At the r2SCAN level, Ag1 Cu2 Ta1 [Fm3̄m] shows an intrinsic resistivity at 300 K of 25.9 μΩ·cm. According to r2SCAN, As1 C2 Hf4 S1 [P6̄m2] has an intrinsic resistivity at 300 K of 25.5 μΩ·cm. At the PBEsol level, Al2 H2 Sr1 [P3̄m1] (remark: doubtful) shows an intrinsic resistivity at 300 K of 26.2 μΩ·cm. In the lab, CoGe2 (phase not stated) shows a resistivity of 35 μΩ cm. At the PBEsol level, cobalt digermanide (CoGe₂) [Pnnm] shows an intrinsic resistivity at 300 K of 33.1 μΩ·cm. According to PBEsol, Ga1 La1 Pd2 [R3̄m] has an intrinsic resistivity at 300 K of 18.1 μΩ·cm. According to r2SCAN, Ag1 Pt4 Sr1 [F4̄3m] (same cell size and shape as CaPt₄Ag) has an intrinsic resistivity at 300 K of 23.1 μΩ·cm. At the r2SCAN level, Cu1 La2 Pd1 [Amm2] shows an intrinsic resistivity at 300 K of 59.7 μΩ·cm. At the r2SCAN level, B4 Hf1 Zr1 [Immm] shows an intrinsic resistivity at 300 K of 5.1 μΩ·cm. At the r2SCAN level, Pt3Zn [P4/mmm] shows an intrinsic resistivity at 300 K of 9.8 μΩ·cm. According to r2SCAN, C4 Mo1 W3 [P6̄m2] has an intrinsic resistivity at 300 K of 11.9 μΩ·cm. In the lab, PtSi (Pnma) shows a resistivity of 30 μΩ cm. At the PBEsol level, platinum silicide (PtSi) [C2/m] shows an intrinsic resistivity at 300 K of 8.0 μΩ·cm. At the PBEsol level, Al5 Cu1 Rh4 [P6̄m2] shows an intrinsic resistivity at 300 K of 13.0 μΩ·cm.